Calculated properties

Task: estimate the HSE06@PBE result for 4H-SiC (space group P6₃mc) (pressure: 3 GPa).
Answer: calculated E_g^dir 4.444 eV
Experiment gives SiC (cubic, F-43m) at ambient pressure a smallest direct gap of 6.0 eV (300 K).

Task: estimate the hybrid DFT (HSE06) result for Na₂LiSbI₆ (space group P4/m) (lattice fixed to that of LiAg₂SbI₆).
Answer: calculated E_g^dir 0.474 eV

Q: What does GW (G₀W₀@PBE) give for AlInAsP (space group Pmm2)?
A: The calculated E_g^dir is 1.569 eV.

Q: What does DFT (PBEsol) give for ordered ZnS₀.₂₅Se₀.₇₅ (space group Cm)?
A: The calculated E_g^dir is 1.395 eV.